Simulation summary

Compound  Space group  System  Theory  Remark  Result
single Mo atom on freestanding monolayer 1H-MoS₂ with a top-and-bottom S pair both substituted by O  -  adatom at its binding site  r²SCAN+rVV10  -  Bader charge of Mo 1.07 e; Hirshfeld moment of Mo 3.00 μB; net spin moment 4 μB; shortest Mo-O distance 1.92 Å; shortest Mo-S distance 2.48 Å; shortest Mo-Mo distance 2.70 Å
2H-MoS2  P63/mmc  vacancy of S, 2H polytype, at the measured lattice, charge 0, atom: Mo with 5 S at 2.36 to 2.39 Å, 2.4 Å from the defect  r²SCAN  the vacancy's electrons may be shared out unevenly  Bader charge of Mo (ground state) 1.07 e; change in the Bader charge of Mo (from the perfect crystal) -0.17 e
pristine Mo(110)  -  surface Mo atom (bonded to 10 Mo, and to N of the adsorbate; 0.1 Å above the adsorbate-free surface's top heavy atom) beside intact adsorbed aniline, surface coverage 0.89 nm⁻²  r²SCAN on r²SCAN+rVV10 geometries  -  Bader charge of Mo (ground state) 0.19 e; Bader charge of Mo (with the core hole, counting its charge) -0.25 e
amorphous SiO2 between Mo(110) electrodes with 1.8 more O per nm²  -  Mo atom (bonded to 1 Si at 2.38 Å and 10 Mo at 2.58 to 3.12 Å; in the electrode's outer plane) in a stack  r²SCAN  one small model of the interface; the stack has a lower, rebuilt form  Bader charge of Mo (ground state) 0.01 e
Si0.5Ge0.5(100), with OH on each dimer's Si and H on its Ge, on alternate sides of the row  -  Mo atom (in ClMoO2; bonded to 2 O and Cl, and to O of the surface) of the adsorbed product of the step O-H* + MoO2Cl2 → O-MoO2Cl* + HCl, coverage 0.82 per nm²  r²SCAN on r²SCAN+rVV10 geometries  one random arrangement of the alloy; the product may have lower forms  Bader charge of Mo (ground state) 2.55 e
silanol-terminated SiO₂ (α-cristobalite, (101) face) with 4.9 single ≡Si–OH sites per nm²  -  Mo atom (in ClMoO2; bonded to 2 O and Cl, and to O of the surface) of the adsorbed product of the step O-SiMe3* + MoO2Cl2 → O-MoO2Cl* + SiMe3Cl (earlier: SiMe3(NMe2) binds at O-H and loses NMe2 as HNMe2), surface coverage 0.61 nm⁻²  r²SCAN on r²SCAN+rVV10 geometries  the product may have lower forms  Bader charge of Mo (ground state) 2.59 e
one Mo atom adsorbed on 2% biaxially tensile-strained free-standing pristine monolayer 1H-WSe₂  -  adatom at its binding site  r²SCAN+rVV10  -  Bader charge of Mo 0.36 e; Hirshfeld moment of Mo 4.94 μB; net spin moment 6 μB; shortest Mo-Se distance 2.81 Å
hydroxylated monoclinic ZrO2(-111), with 4.5 bridging OH per nm²  -  Mo atom (bonded to 2 O and 2 Cl, and to 2 O of the surface) of intact adsorbed MoO2Cl2, coverage 0.75 per nm²  r²SCAN on r²SCAN+rVV10 geometries  a bond of the surface opens; less sure, as electrons probably drifted into a level that the hole pulls down  Bader charge of Mo (with the core hole, counting its charge) 2.29 e; adsorbate's gain of Bader electrons with the core hole (which overstates the charge transfer) 0.49